Calculated properties

We ran r²SCAN+rVV10 on NiPtO4 [P-3m1] ((3+3) SL) and found that its heat of formation is -0.66 eV per atom.
When YPt2Ge [P63/mmc] is calculated with SCAN+rVV10 (remark: doubtful: it includes the strain energy of another functional's geometry), the heat of formation is -1.18 eV per atom.
We ran r2SCAN meta-GGA on molybdenum phosphide (MoP) [Pnma] (remark: doubtful: the average over energy may be far from the value at the Fermi level itself, and can even change the other way) and found that its DOS near EF (about ±0.4 eV) is 0.541 states/eV per atom.
We ran HISS on Zr3Ti3CN2 [P31m] ((1+1) SL) and found that its calculated VBM–CBM gap is 0.00 eV.